compound  system  functional  remark  VBM position with the wurtzite VBM as zero, anion-aligned [eV]  ΔCBM vs. wurtzite, anion alignment [eV]
zinc blende Al0.75Sc0.25N doped with 4.17% La on the cation sites  cell and ions relaxed to zero stress, single Al34Sc12La2N48 SQS cell  HSE06 on r²SCAN+rVV10 geometries  not checked against measurements  -0.01  -0.64
layered hexagonal (held flat) AlN with Nd on 8.33% of the cation sites  stress-free, one quasi-random Al44Nd4N48 cell  HSE06 on r²SCAN+rVV10 geometries  not checked against measurements; 4f levels left out  0.86  -0.18
nonpolar layered hexagonal AlN in which the layers are held flat and scandium substitutes for 16.7% of all cations while occupying only alternate basal layers  Al40Sc8N48 supercell, cell shape and volume relaxed to zero stress  HSE06 on r²SCAN+rVV10 geometries  not checked against measurements  1.37  0.18
ZnO, layered hexagonal, buckling suppressed by constraint, Be dopant on 16.7% of cation sites  cell and ions relaxed to zero stress, single Zn40Be8O48 SQS cell  HSE06 on r²SCAN+rVV10 geometries  not checked against measurements  -0.06  0.01
nonpolar layered hexagonal AlN in which the layers are held flat and yttrium substitutes for 16.7% of the cations by filling neighboring basal layers in sequence  Al40Y8N48 supercell, cell shape and volume relaxed to zero stress  HSE06 on r²SCAN+rVV10 geometries  not checked against measurements  0.51  0.14
rock salt-type GaN:Zn,Nb (16.7% Zn, 8.33% Nb, relative to all cations)  cell and ions relaxed to zero stress, single Ga36Zn8Nb4N48 SQS cell  HSE06 on r²SCAN+rVV10 geometries  not checked against measurements  -0.22  -0.22
(Mg, Mo) co-doped layered hexagonal AlN with 25% Mg and 8.33% Mo on the cation sites, layers held flat  cell and ions relaxed to zero stress, single Al32Mg12Mo4N48 SQS cell  HSE06 on r²SCAN+rVV10 geometries  not checked against measurements  0.03  -0.41
rock salt Ga0.75Sc0.25N with B on 8.33% of the cation sites  stress-free, one quasi-random Ga32Sc12B4N48 cell  HSE06 on r²SCAN+rVV10 geometries  not checked against measurements  -0.22  -0.04